With transition-state theory on RPBE//r2SCAN+rVV10, we obtain for the etch step (*O)(*Si)(*SiH)SiH + HCl(g) → (*O)(*SiH)SiHCl + *SiH (HCl breaking the Si-Si back bond; O inserted in one of its back bonds) on H/Si(100)-(2×1) with H-Si-Si-H dimers (cell area 1.18 nm²) (remark: r2SCAN+rVV10 missed its lab check on barriers) a log10 reaction rate (s⁻¹ per free site, from gas, 1 Torr, 25 °C) of -26.2, a log10 reaction rate (s⁻¹ per free site, from gas, 1 Torr, 250 °C) of -13.7 and a log10 reaction rate (s⁻¹ per free site, from gas, 1 Torr, 600 °C) of -7.0.